DFT results

PBE gives Cs2CrCl4 (I4/mmm) (+2% biaxial strain in the (001) plane, other dimensions held) a magnetic moment of 0.57 μB/atom.
PBEsol gives ilmenite-type MnNiO3 (R-3, No. 148) (-0.8% (0001) biaxial strain) a magnetic moment of 0.20 μB/atom. Experiment gives unstrained MnNiO3 (ilmenite, R-3) a saturation moment per atom of 0.14 μB (approximate, per formula unit).
LDA gives Fe9CoPd2 (P4/mmm, No. 123) a magnetic moment of 2.12 μB/atom.
PBE+D3(BJ) predicts that Cd3Cu5O8 (Imm2) (on the lattice of Cd3Sn5O8) has a magnetic moment of 0.03 μB/atom.
r²SCAN+rVV10 gives RuCoPtIr (P4mm) (on the lattice of RuCoPtNi) (remark: doubtful) a magnetic moment of 0.46 μB/atom.
r²SCAN predicts that CsLiCuF4 (P4/mmm, No. 123) has a magnetic moment of 0.14 μB/atom.
r²SCAN predicts that RuCo (Pm-3m, No. 221) has a magnetic moment of 2.04 μB/atom.
PBEsol predicts that ZrCr3N4 (Cmmm) has a magnetic moment of 0.99 μB/atom.
PBEsol predicts that manganese sulfide (Fm-3m, No. 225) (remark: not the ground state; doubtful) has a magnetic moment of 2.11 μB/atom.
PW91 gives Co2RuAl (Fm-3m) (on the lattice of Co2FeAl) a magnetic moment of 0.94 μB/atom.
revTPSS predicts that iron monoboride (I4_1/amd, No. 141) (with the lattice vectors of MoB) has a magnetic moment of 1.15 μB/atom. As measured, unstrained FeB (FeB type, Pnma) has a saturation moment per atom of 0.56 μB (bulk magnetic measurements).
r²SCAN gives VOTe (Cmmm, No. 65) a magnetic moment of 0.47 μB/atom.